Simulation summary

RPBE on r2SCAN+rVV10 geometries run on ferroelectric o-phase (Pca21) ZrO2 (001) layer between two grounded Mo (110) contacts, 8 cation planes thick, bcc Mo strained to fit the film, abrupt single-domain model, polarization counted from cubic fluorite, with 1/2 H added for each outermost cation at its top interface (remark: not checked against measurements) finished: interface-averaged electron Schottky barrier in the up-polarized state minus that in the down-polarized state = -0.10 eV, Eup − E_down per unit area = -0.12 J/m2